Computed values

SnSi3O8 (space group No. 25), uniaxially strained by -1% along [001] / PBE / hole effective mass (harmonic mean over directions) 1.464 m_e / strain energy 1.386 meV per atom / uniaxial normal stress (compression negative) -4.859 GPa
Ba2GaTaO6 (space group No. 123) / PBE+rVV10L / hole effective mass (harmonic mean over directions) 1.432 m_e
Pd3P2S8 (space group P-3m1), -1.5% uniaxial strain along [1-100] / rev-vdW-DF2 / hole effective mass (harmonic mean over directions) 1.210 m_e / strain energy 0.312 meV per atom / uniaxial normal stress (compression negative) -0.302 GPa
H4ScNF4 (space group No. 140), under an applied pressure of 6 GPa / GLLB-SC (remark: doubtful) / hole effective mass (harmonic mean over directions) 1.693 m_e
SnSi7C8 (space group No. 156), -1.2% equibiaxial strain in (0001) / r2SCAN / hole effective mass (harmonic mean over directions) 0.603 m_e / strain energy 5.689 meV per atom / average in-plane normal stress (+ tensile, − compressive) -7.077 GPa
Ca2SnGeF8 (space group No. 99) / r2SCAN+rVV10 (remark: doubtful) / hole effective mass (harmonic mean over directions) 2.539 m_e
InGaScAlO6 (space group No. 8), +1.5% equibiaxial strain in (001) / PBE (remark: doubtful) / hole effective mass (harmonic mean over directions) 2.391 m_e
In2GaAlO6 (space group R3) / LDA (remark: doubtful) / hole effective mass (harmonic mean over directions) 1.769 m_e
PbSi2N4 (space group I-42d) / LDA (remark: doubtful) / hole effective mass (harmonic mean over directions) 2.221 m_e
Hf2SiN4 (space group No. 122), (001) biaxial strain, ε∥ = +2.4%, ε⊥ = 0 / PBE / hole effective mass (harmonic mean over directions) 0.986 m_e / strain energy 18.49 meV per atom / average in-plane normal stress (+ tensile, − compressive) 9.667 GPa
PbFe2TiO6 (space group No. 146) / PBE+U / hole effective mass (harmonic mean over directions) 1.843 m_e / max. atomic spin moment ms 4.111 μ_B
Cs2BiSbO4 (space group No. 5) / PBE (remark: doubtful) / hole effective mass (harmonic mean over directions) 3.400 m_e
GeO2 (space group C2/c), +0.8% biaxial strain in the (001) plane / PBE (remark: doubtful) / hole effective mass (harmonic mean over directions) 6.628 m_e
KLuS2 (space group No. 166) / PBE / hole effective mass (harmonic mean over directions) 0.511 m_e
PbSi5Ge5C (space group Cm) / LAK / hole effective mass (harmonic mean over directions) 0.123 m_e
MoS2, atomically thin sheet, -0.5% uniaxial strain along the shortest lattice vector / LDA (remark: doubtful) / hole effective mass (harmonic mean over directions) 0.558 m_e